First-principles data

| formula | case | theory | remark | infrared intensity per cell for polarization perpendicular to the surface [km/mol] |
|---|---|---|---|---|
| hydroxylated (101) face of α-cristobalite SiO2 with 4.9 OH nm⁻² present as single silanols | band of the O-H stretch of weakly hydrogen-bonded OH bonded to Si (the higher in wavenumber of 2 such; 3 modes per cell) at the reacting site before the step O-H* + Hf(OiPr)4 → O-Hf(OiPr)3* + iPrOH, supercell cross-section 1.6 nm² | r²SCAN+rVV10 | not checked against measurements | 12 |